{"compound": "CaNi2O5(100)", "space_group": "Pmmn, orthorhombic", "system": "8.9 Å slab", "method": "r2SCAN+rVV10", "remark": "doubtful: it includes the strain energy of another functional's geometry", "surface formation energy [J/m2]": 1.0}
{"compound": "WIr3(001)", "space_group": "Pmmn, orthorhombic", "system": "9.6 Å slab", "method": "BEEF-vdW", "remark": "doubtful: it includes the strain energy of another functional's geometry", "surface formation energy [J/m2]": 2.9}
{"compound": "LaOsGe3(100)", "space_group": "I4mm, tetragonal", "system": "8.8 Å slab", "method": "WC", "remark": "doubtful: it includes the strain energy of another functional's geometry", "surface formation energy [J/m2]": 1.3}
{"compound": "Sc2Mn2Ga2C", "space_group": "C2/m", "system": "(100) surface, 8.7 Å film", "method": "DFT-PBEsol", "remark": "doubtful", "surface formation energy [J/m2]": 2.2}
{"compound": "KScSeTe(11-20)", "space_group": "R3m, rhombohedral", "system": "4.1 Å slab", "method": "DFT-PBEsol", "surface formation energy [J/m2]": 0.3}
{"compound": "Sr2ZrTiO6(100)", "space_group": "I4/m, tetragonal", "system": "11.2 Å slab", "method": "DFT-r2SCAN", "surface formation energy [J/m2]": 1.2}
{"compound": "Cu2HgGeS2Te2(110)", "space_group": "Fmm2, orthorhombic", "system": "8.7 Å slab", "method": "DFT-PBEsol", "remark": "doubtful: the cells may differ in a second way, such as a distortion that only some of them made, so their differences needn't come from the stated change", "surface formation energy [J/m2]": 0.4}
{"compound": "VPd3(111)", "space_group": "Pm-3m, cubic", "system": "8.9 Å slab", "method": "DFT-PBEsol", "remark": "doubtful: the cell isn't fully relaxed", "surface formation energy [J/m2]": 1.9}
{"compound": "Rh3GeBi2(100)", "space_group": "Cmc21, orthorhombic", "system": "17.4 Å slab", "method": "MACE-MPA-0 (machine-learned potential)", "surface formation energy [J/m2]": 0.5}
{"compound": "TiCoAl(001)", "space_group": "Cmcm, orthorhombic", "system": "8.0 Å slab", "method": "DFT-r2SCAN", "surface formation energy [J/m2]": 2.1}
{"compound": "In4PAs2Sb(100)", "space_group": "I-42m, tetragonal", "system": "15.4 Å slab", "method": "DFT (LDA)", "remark": "doubtful: it includes the strain energy of another functional's geometry", "surface formation energy [J/m2]": 1.0}
{"compound": "ZrNiCuSi2(100)", "space_group": "I-4m2, tetragonal", "system": "5.6 Å slab", "method": "SCAN+rVV10", "remark": "doubtful: it includes the strain energy of another functional's geometry", "surface formation energy [J/m2]": 2.5}
{"compound": "CsPbTlCl6(11-20)", "space_group": "P312, trigonal", "system": "7.2 Å slab", "method": "DFT-HSE06", "surface formation energy [J/m2]": 0.1}
{"compound": "MgSc2Fe", "space_group": "P4/mmm", "system": "(110) surface, 11.0 Å film", "method": "MS1", "remark": "doubtful: it includes the strain energy of another functional's geometry", "surface formation energy [J/m2]": 1.6}
{"compound": "Mg3Au2Ag2(0001)", "space_group": "R-3m, rhombohedral", "system": "13.4 Å slab", "method": "r2SCAN+SOC", "remark": "doubtful: it includes the strain energy of another functional's geometry", "surface formation energy [J/m2]": 1.0}
{"compound": "Ta4Pd(010)", "space_group": "Fmmm, orthorhombic", "system": "9.0 Å slab", "method": "DFT-PBEsol", "surface formation energy [J/m2]": 2.5}
{"compound": "Zr2ZnN", "space_group": "R-3m", "system": "(11-20) surface, 4.9 Å film", "method": "r2SCAN+SOC", "remark": "doubtful: it includes the strain energy of another functional's geometry", "surface formation energy [J/m2]": 1.9}
{"compound": "Rb2LiCrBr6(10-10)", "space_group": "P-3m1, trigonal", "system": "6.3 Å slab", "method": "DFT-r2SCAN", "surface formation energy [J/m2]": 0.1}
{"compound": "CaY3Bi4(110)", "space_group": "P2/c, monoclinic", "system": "11.2 Å slab", "method": "DFT-PBEsol", "surface formation energy [J/m2]": 0.8}
{"compound": "CoNi2Zn", "space_group": "R-3m", "system": "(10-10) surface, 4.3 Å film", "method": "DFT-HSE06", "remark": "doubtful: it includes the strain energy of another functional's geometry", "surface formation energy [J/m2]": 1.3}
{"compound": "HfNi2B2(100)", "space_group": "I4/mmm, tetragonal", "system": "5.1 Å slab", "method": "DFT-r2SCAN", "surface formation energy [J/m2]": 3.2}
{"compound": "Mg2IrZn2(001)", "space_group": "C2/c, monoclinic", "system": "9.9 Å slab", "method": "PET-OMAD-S (machine-learned potential)", "surface formation energy [J/m2]": 1.3}
{"compound": "SrAuP(11-20)", "space_group": "P63/mmc, hexagonal", "system": "8.6 Å slab", "method": "DFT (LDA)", "remark": "doubtful: it includes the strain energy of another functional's geometry", "surface formation energy [J/m2]": 1.0}
{"compound": "PdAuIn2", "space_group": "Fm-3m", "system": "(110) surface, 4.7 Å film", "method": "rev-vdW-DF2", "remark": "doubtful: it includes the strain energy of another functional's geometry", "surface formation energy [J/m2]": 0.7}